Cr2F5 in C2/c
functional: r2SCAN+U
NN Cr–F separation: 1.89 Å

AuPt in P-3m1
functional: r²SCAN
minimum Au–Au interatomic distance: 2.80 Å
minimum Pt–Pt interatomic distance: 2.80 Å

In2S3TeZn in P2/m
functional: r2SCAN+rVV10
NN Zn–S separation: 2.33 Å
NN In–S separation: 2.42 Å
NN Zn–Te separation: 2.64 Å

Co9Se8 in Fm-3m
functional: r²SCAN
NN Co–Se separation: 2.31 Å

CNbTa in P3m1
functional: r²SCAN
NN Ta–C separation: 2.18 Å
NN Nb–C separation: 2.20 Å

AlCuOSe in P4/nmm
functional: r²SCAN
NN Al–O separation: 1.93 Å
minimum Cu–Cu interatomic distance: 2.49 Å
NN Cu–Se separation: 2.49 Å

Ga2O4Sr in P21/c
functional: r²SCAN
NN Ga–O separation: 1.83 Å
NN Sr–O separation: 2.46 Å

CGaN5Sr4 in P21/c
functional: r²SCAN
NN C–N separation: 1.23 Å
NN Ga–N separation: 1.88 Å
NN Sr–N separation: 2.47 Å

SrO2 in I4/mmm
functional: r²SCAN
minimum O–O interatomic distance: 1.49 Å
NN Sr–O separation: 2.59 Å

Cl6Cu2Tc in R-3
functional: r2SCAN+rVV10
NN Cu–Cl separation: 2.21 Å
NN Tc–Cl separation: 2.37 Å

HfSe6Zr2 in P-31m
functional: r2SCAN+rVV10
NN Hf–Se separation: 2.67 Å
NN Zr–Se separation: 2.69 Å

AuGdNi4 in F-43m
functional: r²SCAN
minimum Ni–Ni interatomic distance: 2.44 Å
NN Gd–Ni separation: 2.88 Å
NN Ni–Au separation: 2.88 Å

pyrochlore Gd2O7Sn2
functional: r²SCAN
NN Sn–O separation: 2.06 Å
NN Gd–O separation: 2.27 Å

AsLiS4Tl2 in Fddd
functional: r2SCAN+rVV10
NN As–S separation: 2.17 Å
NN Li–S separation: 2.40 Å
NN Tl–S separation: 3.21 Å

PKU-5 (Al4B6O15)
functional: r²SCAN
NN B–O separation: 1.35 Å
NN Al–O separation: 1.84 Å

BiNa2O6U in P21/c
functional: r²SCAN
NN U–O separation: 2.07 Å
NN Bi–O separation: 2.22 Å
NN Na–O separation: 2.37 Å

ordered Sn0.25Ge0.75Te in R3m
functional: r2SCAN+rVV10
NN Ge–Te separation: 2.83 Å
NN Sn–Te separation: 2.98 Å

paratellurite (O2Te)
functional: r²SCAN
NN Te–O separation: 1.88 Å

Cu2LuSi2 in I4/mmm
functional: r²SCAN
minimum Si–Si interatomic distance: 2.31 Å
NN Cu–Si separation: 2.35 Å
NN Lu–Si separation: 2.98 Å

F2NiS6 in C2/m
functional: r2SCAN+rVV10
minimum S–S interatomic distance: 2.04 Å
NN Ni–F separation: 2.12 Å

YCrO3 in Pnma
functional: r2SCAN+U
NN Cr–O separation: 1.98 Å
NN Y–O separation: 2.23 Å

As2CuIn3Se2 in P-4m2
functional: r2SCAN+rVV10
NN Cu–Se separation: 2.43 Å
NN In–As separation: 2.61 Å

In2SiSeS2 in P-1
functional: r2SCAN+rVV10
NN Si–S separation: 2.09 Å
NN Si–Se separation: 2.23 Å
NN In–S separation: 2.83 Å

C8H7EuO9S in P-1
functional: r2SCAN+rVV10
NN H–O separation: 0.97 Å
NN H–C separation: 1.08 Å
NN C–O separation: 1.26 Å
minimum C–C interatomic distance: 1.38 Å
NN O–S separation: 1.46 Å
NN Eu–O separation: 2.40 Å

BiTe2Br4 in P-1
functional: r2SCAN+rVV10
NN Bi–Br separation: 2.68 Å
minimum Te–Te interatomic distance: 2.69 Å

Cu2CoF8 in P-1
functional: r2SCAN+U+rVV10
NN Co–F separation: 1.84 Å
NN Cu–F separation: 1.87 Å

AsCrTi in P-62m
functional: r²SCAN
NN Cr–As separation: 2.45 Å
NN Ti–As separation: 2.68 Å

NpAl2 in Fd-3m
functional: r²SCAN
minimum Al–Al interatomic distance: 2.78 Å
NN Np–Al separation: 3.26 Å

CdCu2GeSSe3 in Cm
functional: r²SCAN
NN Cu–S separation: 2.27 Å
NN Ge–S separation: 2.28 Å
NN Ge–Se separation: 2.39 Å
NN Cd–S separation: 2.57 Å

Br8Ge3Mn in R-3m
functional: r2SCAN+U+rVV10
NN Mn–Br separation: 2.71 Å
NN Ge–Br separation: 2.80 Å

In2Nb2S6Zr in R32
functional: r2SCAN+rVV10
NN Nb–S separation: 2.49 Å
NN Zr–S separation: 2.57 Å
NN In–S separation: 2.86 Å

Nb3NiS6 in P6322
functional: r²SCAN
NN Ni–S separation: 2.40 Å
NN Nb–S separation: 2.47 Å